Calculated properties

Within MACE-MPA-0 (machine-learned potential), a neutral Se monovacancy (site 1 of 5) in Sn₃Ge₂Se₁₀ [P3̄m1, trigonal] (45-site supercell, all Δμ = 0 relative to the elemental phases) (remark: doubtful: it includes the strain energy of another functional's geometry) is found to have a formation energy of 1.0 eV.
Within PET-OMat-S (machine-learned potential), a neutral Ta monovacancy (site 1 of 2) in YScTa₂O₈ [P2, monoclinic] (24-site supercell, all Δμ = 0 relative to the elemental phases) is found to have a formation energy of 17.3 eV.
A neutral Cs monovacancy in Dion–Jacobson CsBiNb₂O₇ (44-site supercell, all Δμ = 0 relative to the elemental phases) was studied in HSE06, where its formation energy equals 5.2 eV.
Within PBEsol+D3(BJ), a neutral Sb vacancy in In2BiSbTe4 [P2/m] (32-atom cell, from the pure elements) (remark: doubtful: it includes the strain energy of another functional's geometry) is found to have a formation energy of 0.8 eV.
Within r2SCAN+rVV10, a neutral P-on-Mn antisite defect in BaMnP₂O₇ [P1̄, triclinic] (44-site supercell, all Δμ = 0 relative to the elemental phases) is found to have a formation energy of 4.6 eV.
Within PBEsol, a neutral Al-on-Ge antisite in Ni4AlGe [Pmc21] (24-atom cell, from the pure elements) is found to have a formation energy of -0.4 eV.
A neutral Nb interstitial in ZnNbF₆ [P312, trigonal] (24-site supercell, all Δμ = 0 relative to the elemental phases) was studied in r2SCAN+D3(BJ), where its formation energy equals 0.6 eV.
Within PBEsol, a neutral C interstitial defect in TiRuO₃ [R3̄, rhombohedral] (40-site supercell, all Δμ = 0 relative to the elemental phases) is found to have a formation energy of 3.8 eV.
A neutral Te monovacancy (site 4 of 6) in Cd₄Zn₃SeTe₆ [R3m, rhombohedral] (42-site supercell, all Δμ = 0 relative to the elemental phases) was studied in SOGGA (remark: doubtful: it includes the strain energy of another functional's geometry), where its formation energy equals 2.6 eV.
Within r2SCAN+D3(BJ), a neutral In-on-Mg antisite defect in Mg₂HfIn [P4/mmm, tetragonal] (32-site supercell, all Δμ = 0 relative to the elemental phases) (remark: doubtful: it includes the strain energy of another functional's geometry) is found to have a formation energy of -0.5 eV.
Within HSE06, a neutral Ge monovacancy (site 2 of 11) in SnGe₁₁ [Pm, monoclinic] (Sn-rich environment, 24 atoms per supercell) (remark: doubtful: it includes the strain energy of another functional's geometry) is found to have a formation energy of 2.0 eV.
Within PET-OMAD-S (machine-learned potential), a neutral Ti monovacancy (4-fold site) in Ti₄N₃ [Cmmm, orthorhombic] (N-rich environment, 28 atoms per supercell) is found to have a formation energy of 0.3 eV.